{"compound": "cubic cobalt monoaluminide", "space_group": "Pm-3m, cubic", "system": "randomly located oxygen interstitial defects (O_i), 2.8 for every 100 sites of the host lattice, starting from ferromagnetic order", "method": "DFT (PBEsol)", "remark": "the interstitials may not be on their most stable site", "rms displacement u_rms of atoms from their lattice sites [angstrom]": 0.11, "peak principal strain w.r.t. the perfect crystal of equal volume, any cell, error up to 2 percentage points [%]": 0.7, "average number of aluminum atoms coordinating an interstitial": 3.6, "average number of cobalt atoms coordinating an interstitial": 2}
{"compound": "hexagonal elemental ruthenium", "space_group": "P63/mmc, hexagonal", "system": "random substitution of ruthenium by rhenium, concentration of 25.0 per 100 host sites", "method": "DFT (PBEsol)", "rms displacement u_rms of atoms from their lattice sites [angstrom]": 0.02, "peak principal strain w.r.t. the perfect crystal of equal volume, any cell, error up to 2 percentage points [%]": 0.2}
{"compound": "cubic nickel monoaluminide", "space_group": "Pm-3m, cubic", "system": "random substitution of aluminum by boron, 6% of Al sites, equivalent to 2.8 per 100 total lattice sites", "method": "DFT (PBEsol)", "remark": "many defects may have changed form on relaxing", "rms displacement u_rms of atoms from their lattice sites [angstrom]": 0.15, "peak principal strain w.r.t. the perfect crystal of equal volume, any cell, error up to 2 percentage points [%]": 0.4}
{"compound": "Ir", "space_group": "Fm-3m", "system": "randomly placed Sn atoms on Ir sites, 2.9 per 100 lattice sites", "method": "DFT (PBEsol)", "rms displacement u_rms of atoms from their lattice sites [angstrom]": 0.03, "peak principal strain w.r.t. the perfect crystal of equal volume, any cell, error up to 2 percentage points [%]": 0.1}
{"compound": "cubic aluminium", "space_group": "Fm-3m, cubic", "system": "random substitution of aluminum by zirconium, concentration of 5.8 per 100 host sites", "method": "DFT (PBEsol)", "rms displacement u_rms of atoms from their lattice sites [angstrom]": 0.06, "peak principal strain w.r.t. the perfect crystal of equal volume, any cell, error up to 2 percentage points [%]": 0.9}
{"compound": "W", "space_group": "Im-3m", "system": "randomly placed Ru atoms on W sites, 12.0 per 100 lattice sites", "method": "DFT (PBEsol)", "rms displacement u_rms of atoms from their lattice sites [angstrom]": 0.05, "peak principal strain w.r.t. the perfect crystal of equal volume, any cell, error up to 2 percentage points [%]": 0.1}
{"compound": "cubic scandium trialuminide", "space_group": "Pm-3m, cubic", "system": "random substitution of aluminum by tungsten, 16% of Al sites, equivalent to 12.0 per 100 total lattice sites", "method": "DFT (PBEsol)", "rms displacement u_rms of atoms from their lattice sites [angstrom]": 0.10, "peak principal strain w.r.t. the perfect crystal of equal volume, any cell, error up to 2 percentage points [%]": 0.5}
{"compound": "TiSi2", "space_group": "Fddd", "system": "randomly placed Sn atoms on Si sites, 2.9 per 100 lattice sites, or 4% of the Si sites", "method": "DFT (PBEsol)", "rms displacement u_rms of atoms from their lattice sites [angstrom]": 0.06, "peak principal strain w.r.t. the perfect crystal of equal volume, any cell, error up to 2 percentage points [%]": 0.2}
{"compound": "Cr3Si", "space_group": "Pm-3n", "system": "antisite disorder, long-range order parameter 0.75, where 1 is ordered and 0 random, begun with parallel moments", "method": "DFT (PBEsol)", "rms displacement u_rms of atoms from their lattice sites [angstrom]": 0.03, "peak principal strain w.r.t. the perfect crystal of equal volume, any cell, error up to 2 percentage points [%]": 0.1}
{"compound": "Cu", "space_group": "Fm-3m", "system": "randomly placed Ni atoms on Cu sites, 25.0 per 100 lattice sites", "method": "DFT (PBEsol)", "rms displacement u_rms of atoms from their lattice sites [angstrom]": 0.02, "peak principal strain w.r.t. the perfect crystal of equal volume, any cell, error up to 2 percentage points [%]": 0.2}
{"compound": "cubic elemental tantalum", "space_group": "Im-3m, cubic", "system": "random substitution of tantalum by molybdenum, concentration of 12.0 per 100 host sites", "method": "DFT (PBEsol)", "rms displacement u_rms of atoms from their lattice sites [angstrom]": 0.05, "peak principal strain w.r.t. the perfect crystal of equal volume, any cell, error up to 2 percentage points [%]": 0.3}
{"compound": "Ni3Al", "space_group": "Pm-3m", "system": "randomly placed Ni atoms on Al sites, 2.9 per 100 lattice sites, or 12% of the Al sites, begun with parallel moments", "method": "DFT (PBEsol)", "rms displacement u_rms of atoms from their lattice sites [angstrom]": 0.02, "peak principal strain w.r.t. the perfect crystal of equal volume, any cell, error up to 2 percentage points [%]": 0.2}
{"compound": "orthorhombic nickel monosilicide", "space_group": "Pnma, orthorhombic", "system": "random substitution of nickel by niobium, 6% of Ni sites, equivalent to 3.1 per 100 total lattice sites", "method": "DFT (PBEsol)", "rms displacement u_rms of atoms from their lattice sites [angstrom]": 0.14, "peak principal strain w.r.t. the perfect crystal of equal volume, any cell, error up to 2 percentage points [%]": 2.0}